Computed values

| Compound | System | Theory | Remark | A_iso(⁶⁹Ga) [MHz] | b(⁶⁹Ga) (axial hf term, A∥ = a + 2b) [MHz] |
|---|---|---|---|---|---|
| β-Ga2O3 | iron-on-gallium substitution next to a carbon-on-oxygen substitution, charge +3, spin 2, on the Ga site with 6 O at a mean 2.00 Å and the O site with 3 Ga at a mean 1.87 Å, about Cs symmetry, nucleus: Ga with 3 O at 1.82 to 1.91 Å, 2.64 Å from the atom with the most spin, mean of 2 alike | PBEsol on HSE06 geometries | the isotropic part lacks core polarization | 21.6 | 2.08 |
| GaN | lithium-on-gallium substitution next to a germanium-on-gallium substitution, charge 0, spin 1/2, about Cs symmetry, nucleus: Ga with 4 N at 1.93 to 1.96 Å, 1.94 Å from the atom with the most spin, mean of 2 alike | HSE06 hybrid DFT | the isotropic part lacks core polarization | -94.0 | 0.41 |